Q: What does HSE12 give for K2NiF4-type Rb2ZnF4 [I4/mmm]?
A: The lowest optical-branch frequency at the BZ center (negative for an imaginary mode) is 75.81 cm^-1.

Task: estimate the PBEsol result for Ga3AsSb2 [P-3m1].
Answer: lowest optical-branch frequency at the BZ center (negative for an imaginary mode) 56.20 cm^-1

Q: What does PET-OMat-S (machine-learned potential) give for trigonal MgHgZn2Te4 [P3m1]?
A: The lowest optical-branch frequency at the BZ center (negative for an imaginary mode) is 22.62 cm^-1, the direction-averaged lattice contribution to the thermal conductivity at room temperature is 2.102 W/(m K), the phonon thermal conductivity κph in the plane normal to c at room temperature is 2.465 W/(m K), the phonon thermal conductivity along the c-axis at room temperature is 1.375 W/(m K) and the isotropic average of the lattice thermal conductivity tensor at room temperature in the absence of isotopic disorder is 2.137 W/(m K).

Task: estimate the HSE06 result for HgNi [Pm-3m] (-1.5% biaxial strain in the (001) plane).
Answer: lowest optical-branch frequency at the BZ center (negative for an imaginary mode) 174.9 cm^-1

Task: estimate the PET-OMat-S (machine-learned potential) result for tetragonal MoPtNi2 [I4/mmm].
Answer: lowest optical-branch frequency at the BZ center (negative for an imaginary mode) 142.2 cm^-1

Q: What does r²SCAN give for rhombohedral Sc2Mn3Ir [R-3m] (remark: doubtful: it relaxed to a cell whose proportions differ from the given one's by over 8%)?
A: The lowest optical-branch frequency at the BZ center (negative for an imaginary mode) is 78.66 cm^-1.

Task: estimate the PET-OMat-S (machine-learned potential) result for hexagonal Ti3Ni3GeSi2 [P-62m].
Answer: lowest optical-branch frequency at the BZ center (negative for an imaginary mode) 118.3 cm^-1

Task: estimate the vdW-DF3-opt1 result for L12 Pt3In (+3.6% uniaxial strain along [001]).
Answer: lowest optical-branch frequency at the BZ center (negative for an imaginary mode) 89.18 cm^-1